First-principles data

When migration of the Sc vacancy in ScAl (Pm-3m, No. 221) (matrix self-diffusion) is calculated with r²SCAN (remark: not checked against measurements; the whole cell distorts, so it may depend on the cell's size; an upper bound; activation energies built on it missed their lab check), the migration barrier in all three dimensions is 1.52 eV. We ran PBEsol on r2SCAN geometries on vacancy-mediated migration of Pt in hafnium diboride (P6/mmm, No. 191) (on the Hf sublattice, in a pair with one Hf vacancy) (remark: not checked against measurements; an upper bound; activation energies built on it missed their lab check) and found that its in-plane migration barrier, (001) plane is 5.01 eV, its upper-bound activation energy for migration in three dimensions is 8.76 eV and its E_saddle,max (solute hops) − E_min (solute–vacancy pair) is 1.24 eV. We ran optB86b-vdW on r2SCAN geometries on vacancy-mediated migration of Ca in aluminium (Fm-3m, No. 225) (on the Al sublattice, in a pair with one Al vacancy) (remark: not checked against measurements) and found that its migration barrier in all three dimensions is 0.51 eV, its E_saddle,max (solute hops) − E_min (solute–vacancy pair) is 0.16 eV and its Eb(solute–vacancy), with Eb > 0 for attraction is 0.17 eV. When vacancy-mediated migration of Nb in vanadium aluminium carbide (P63/mmc, No. 194) (on the Al sublattice, in a pair with one Al vacancy) is calculated with r²SCAN (remark: not checked against measurements; activation energies built on it missed their lab check), the in-plane migration barrier, (001) plane is 1.21 eV and the E_saddle,max (solute hops) − E_min (solute–vacancy pair) is 1.21 eV. When vacancy-mediated migration of Fe in molybdenum monocarbide (P-6m2, No. 187) (on the Mo sublattice, in a pair with one Mo vacancy) is calculated with optB86b-vdW on r2SCAN geometries (remark: not checked against measurements; activation energies built on it missed their lab check), the in-plane migration barrier, (001) plane is 3.11 eV, the upper-bound activation energy for migration in three dimensions is 3.45 eV and the E_saddle,max (solute hops) − E_min (solute–vacancy pair) is 2.56 eV. When diffusion of H interstitials along the Σ5 (310) symmetric tilt boundary with [001] tilt axis in CsCl-type RuAl is calculated with RPBE (remark: not checked against measurements), the diffusion barrier along [001] is 0.35 eV, the diffusion barrier along [1-30] is 0.72 eV, the lowest activation energy for migration along the boundary minus that in the bulk is 0.16 eV and the migration barrier in the easiest direction minus the bulk's, plus the segregation energy is -0.30 eV. When diffusion of the interstitial C in bulk B20 CoSi is calculated with RPBE (remark: the same calculation in r2SCAN missed its lab check), the migration barrier Em is 0.50 eV. When vacancy-mediated migration of Sb in tantalum heminitride (P-31m, No. 162) (on the Ta sublattice, in a pair with one Ta vacancy) is calculated with PBEsol on r2SCAN geometries (remark: not checked against measurements; activation energies built on it missed their lab check), the in-plane migration barrier, (001) plane is 4.24 eV, the upper-bound activation energy for migration in three dimensions is 4.43 eV and the E_saddle,max (solute hops) − E_min (solute–vacancy pair) is 4.11 eV.